First-principles data

r²SCAN predicts that a Pb-on-Sn substitution (Pb_Sn) in SnTiK₂O₆ in P4mm (1/4 substitution) has a substitution energy of 2.6 eV.
HSE gives a Sc-on-Y substitution (Sc_Y) in GaY₂Te in R3̄m (1/14 substitution) a substitution energy of 0.5 eV.
SevenNet-l3i5 (machine-learned potential) gives a Te-on-S substitution (Te_S) (site 2 of 2) in TaS₂ in R3̄m (1/16 substitution) (remark: doubtful: it includes the strain energy of another functional's geometry) a substitution energy of 1.0 eV.
MACE-MPA-0 (machine-learned potential) predicts that a Hg-on-Al substitution (Hg_Al) in Al₂Ag₅Au₅ in C2/m (1/6 substitution) has a substitution energy of 0.9 eV.
rVV10 gives a Bi-on-Te substitution (Bi_Te) (6-fold site) in As₂Te₃ in P1̄ (1/21 substitution) a substitution energy of 0.7 eV.
OFR2 gives Pb substituting for In (next to 4 In and 2 Se) in In2Se in C2/m (1 in 16) (remark: doubtful: it includes the strain energy of another functional's geometry) a substitution energy of 0.4 eV.
optPBE-vdW gives a Ti-on-Ta substitution (Ti_Ta) in AlTa₄Ge in P4/mcc (1/16 substitution) (remark: doubtful: it includes the strain energy of another functional's geometry) a substitution energy of -0.4 eV.
PET-OMat-S (machine-learned potential) predicts that La substituting for Nb in D022 NbAl3 in I4/mmm (1 in 9) has a substitution energy of 2.5 eV.
r²SCAN gives an Ir-on-Nb substitution (Ir_Nb) (site 1 of 3) in Nb₅Si₃ in Fmmm (1/20 substitution) a substitution energy of 0.4 eV.
BLYP+SOC gives a Te-on-Se substitution (Te_Se) (next to 6 Pb) in Pb₂MgSe₃ in P3̄m1 (1/12 substitution) (remark: doubtful: it includes the strain energy of another functional's geometry) a substitution energy of 0.6 eV.
HSE gives a Ti-on-vanadium substitution (Ti_V) in VTaGe in P6̄2m (1/9 substitution) (remark: doubtful: it includes the strain energy of another functional's geometry) a substitution energy of 0.2 eV.
GGA-PBEsol predicts that a S-on-Te substitution (S_Te) (site 1 of 4) in Cd₇Se₃Te₄ in R3m (1/12 substitution) has a substitution energy of -0.5 eV.
GGA-PBEsol gives a Br-on-S substitution (Br_S) (3-fold site) in Hf₅S₈ in R3̄m (1/16 substitution) a substitution energy of 0.6 eV.
r2SCAN+D3(BJ) predicts that a P-on-Sb substitution (P_Sb) (3-fold site) in Sb₂AsSe₂ in C2/m (1/12 substitution) has a substitution energy of 0.5 eV.
r²SCAN predicts that a Ca-on-Nb substitution (Ca_Nb) (6-fold site) in Nb₃Si₂ in P4/mbm (1/18 substitution) has a substitution energy of 1.7 eV.
MACE-MPA-0 (machine-learned potential) gives a Ga-on-Zn substitution (Ga_Zn) (site 2 of 2) in Zn₂PdBa in R3m (1/16 substitution) a substitution energy of -0.3 eV.